Task: estimate the PET-MAD-S 1.6 (machine-learned potential) result for tetragonal InMg2SrGe (I4mm).
Answer: C44 34.79 GPa, Poisson's ratio (Voigt–Reuss–Hill average) 0.217, polycrystalline P-wave velocity 4.353 km/s, polycrystalline shear wave velocity 2.617 km/s and θD from the mean sound velocity 292.7 K

Task: estimate the MACE-MPA-0 (machine-learned potential) result for trigonal Mo2CsScO8 (P-3m1).
Answer: C44 13.63 GPa, Poisson's ratio (Voigt–Reuss–Hill average) 0.215, polycrystalline P-wave velocity 3.718 km/s, polycrystalline shear wave velocity 2.241 km/s and θD from the mean sound velocity 265.4 K

Task: estimate the MACE-MPA-0 (machine-learned potential) result for W6PtCu (P4/mmm).
Answer: C44 91.24 GPa, Poisson's ratio (Voigt–Reuss–Hill average) 0.391, polycrystalline P-wave velocity 4.429 km/s, polycrystalline shear wave velocity 1.878 km/s and θD from the mean sound velocity 254.7 K

Q: What does SevenNet-0 (machine-learned potential) give for tetragonal Ir3Mo (I4/mmm)?
A: The C44 is 134.1 GPa, the Poisson's ratio (Voigt–Reuss–Hill average) is 0.371, the polycrystalline P-wave velocity is 4.792 km/s, the polycrystalline shear wave velocity is 2.169 km/s and the θD from the mean sound velocity is 296.7 K.

Q: What does MACE-MPA-0 (machine-learned potential) give for tetragonal RuCr7 (I4/mmm)?
A: The C44 is 104.3 GPa, the Poisson's ratio (Voigt–Reuss–Hill average) is 0.266, the polycrystalline P-wave velocity is 6.755 km/s, the polycrystalline shear wave velocity is 3.814 km/s and the θD from the mean sound velocity is 549.6 K.

Task: estimate the DFT-HSE06 result for hexagonal InSr2 (P-62m).
Answer: C44 17.72 GPa, Poisson's ratio (Voigt–Reuss–Hill average) 0.246, polycrystalline P-wave velocity 3.171 km/s, polycrystalline shear wave velocity 1.839 km/s and θD from the mean sound velocity 176.5 K

Q: What does SevenNet-l3i5 (machine-learned potential) give for trigonal InAu2Ni2Pd (P3m1)?
A: The C44 is 11.86 GPa, the Poisson's ratio (Voigt–Reuss–Hill average) is 0.426, the polycrystalline P-wave velocity is 3.726 km/s, the polycrystalline shear wave velocity is 1.334 km/s and the θD from the mean sound velocity is 179.7 K.

Task: estimate the DFT-PBEsol result for CuAu-ordered GaInSb2 (P-4m2).
Answer: C44 31.43 GPa, Poisson's ratio (Voigt–Reuss–Hill average) 0.278, theoretical Vickers hardness (Hv, empirical model) 3.683 GPa, polycrystalline P-wave velocity 3.749 km/s, polycrystalline shear wave velocity 2.080 km/s and θD from the mean sound velocity 218.4 K

Task: estimate the PET-OMAD-S (machine-learned potential) result for trigonal Ru2SrS6 (P-31m).
Answer: C44 63.66 GPa, Poisson's ratio (Voigt–Reuss–Hill average) 0.254, polycrystalline P-wave velocity 5.908 km/s, polycrystalline shear wave velocity 3.394 km/s and θD from the mean sound velocity 423.8 K

Task: estimate the PET-MAD-S 1.6 (machine-learned potential) result for rhombohedral SnMg3Se2Te2 (R3m).
Answer: C44 32.85 GPa, Poisson's ratio (Voigt–Reuss–Hill average) 0.257, polycrystalline P-wave velocity 4.300 km/s, polycrystalline shear wave velocity 2.459 km/s and θD from the mean sound velocity 278.1 K

Task: estimate the MACE-MPA-0 (machine-learned potential) result for rhombohedral Ir2Sc4Li (R-3m).
Answer: C44 43.94 GPa, Poisson's ratio (Voigt–Reuss–Hill average) 0.352, polycrystalline P-wave velocity 4.465 km/s, polycrystalline shear wave velocity 2.136 km/s and θD from the mean sound velocity 266.8 K

Q: What does PET-MAD-S 1.6 (machine-learned potential) give for tetragonal zinc titanium nitride (ZnTiN2) (I41/amd)?
A: The C44 is 136.1 GPa, the Poisson's ratio (Voigt–Reuss–Hill average) is 0.264, the polycrystalline P-wave velocity is 7.716 km/s, the polycrystalline shear wave velocity is 4.372 km/s and the θD from the mean sound velocity is 676.0 K.

Q: What does MACE-MPA-0 (machine-learned potential) give for Mn3CoMoGe3 (P6322)?
A: The C44 is 44.84 GPa, the Poisson's ratio (Voigt–Reuss–Hill average) is 0.304, the polycrystalline P-wave velocity is 4.988 km/s, the polycrystalline shear wave velocity is 2.646 km/s and the θD from the mean sound velocity is 362.4 K.

Task: estimate the SevenNet-0 (machine-learned potential) result for trigonal InZnCsCl6 (P312).
Answer: C44 5.50 GPa, Poisson's ratio (Voigt–Reuss–Hill average) 0.341, polycrystalline P-wave velocity 2.921 km/s, polycrystalline shear wave velocity 1.436 km/s and θD from the mean sound velocity 150.3 K

Q: What does MACE-MPA-0 (machine-learned potential) give for LaTlSe2 (R-3m)?
A: The C44 is 17.98 GPa, the Poisson's ratio (Voigt–Reuss–Hill average) is 0.274, the polycrystalline P-wave velocity is 3.062 km/s, the polycrystalline shear wave velocity is 1.708 km/s and the θD from the mean sound velocity is 176.4 K.

Task: estimate the PET-OMat-S (machine-learned potential) result for rhombohedral TiPbZnMgO6 (R3).
Answer: C44 50.61 GPa, Poisson's ratio (Voigt–Reuss–Hill average) 0.319, polycrystalline P-wave velocity 5.846 km/s, polycrystalline shear wave velocity 3.014 km/s and θD from the mean sound velocity 443.1 K

Task: estimate the DFT-PBEsol result for tetragonal BiCdBaH (P4/nmm) (lattice parameters set to BaCdBiF values).
Answer: C44 12.58 GPa, Poisson's ratio (Voigt–Reuss–Hill average) 0.285, polycrystalline P-wave velocity 2.620 km/s, polycrystalline shear wave velocity 1.437 km/s and θD from the mean sound velocity 161.0 K

Task: estimate the PET-OMat-S (machine-learned potential) result for rhombohedral NiFe2B3 (R32) (remark: doubtful: the cell is unstable against strain in DFT).
Answer: C44 187.7 GPa, Poisson's ratio (Voigt–Reuss–Hill average) 0.323, polycrystalline P-wave velocity 7.568 km/s, polycrystalline shear wave velocity 3.874 km/s and θD from the mean sound velocity 636.8 K

Q: What does DFT-r2SCAN give for NiCd3 (Pm-3m)?
A: The C44 is 44.43 GPa, the Poisson's ratio (Voigt–Reuss–Hill average) is 0.359, the polycrystalline P-wave velocity is 3.756 km/s, the polycrystalline shear wave velocity is 1.759 km/s and the θD from the mean sound velocity is 226.6 K.

Q: What does PET-MAD-S 1.6 (machine-learned potential) give for hexagonal HgMgSe2 (P-6m2)?
A: The C44 is 17.83 GPa, the Poisson's ratio (Voigt–Reuss–Hill average) is 0.366, the polycrystalline P-wave velocity is 3.332 km/s, the polycrystalline shear wave velocity is 1.530 km/s and the θD from the mean sound velocity is 170.8 K.

Q: What does SevenNet-0 (machine-learned potential) give for hexagonal Ni3Ta (P63/mmc)?
A: The C44 is 27.01 GPa, the Poisson's ratio (Voigt–Reuss–Hill average) is 0.423, the polycrystalline P-wave velocity is 4.804 km/s, the polycrystalline shear wave velocity is 1.752 km/s and the θD from the mean sound velocity is 256.9 K.

Q: What does PET-OMat-S (machine-learned potential) give for tetragonal Al5Co2Mn (I4/mmm)?
A: The C44 is 85.45 GPa, the Poisson's ratio (Voigt–Reuss–Hill average) is 0.248, the polycrystalline P-wave velocity is 6.940 km/s, the polycrystalline shear wave velocity is 4.017 km/s and the θD from the mean sound velocity is 562.8 K.

Task: estimate the PET-OMat-S (machine-learned potential) result for tetragonal InFe2Ti2 (P4/mbm).
Answer: C44 60.58 GPa, Poisson's ratio (Voigt–Reuss–Hill average) 0.319, polycrystalline P-wave velocity 5.254 km/s, polycrystalline shear wave velocity 2.711 km/s and θD from the mean sound velocity 363.3 K

Task: estimate the PET-OMAD-S (machine-learned potential) result for rhombohedral ZnMg4S5 (R3m) (lattice parameters set to Mg4ZnSe5 values).
Answer: C44 17.21 GPa, Poisson's ratio (Voigt–Reuss–Hill average) 0.241, polycrystalline P-wave velocity 5.264 km/s, polycrystalline shear wave velocity 3.076 km/s and θD from the mean sound velocity 345.8 K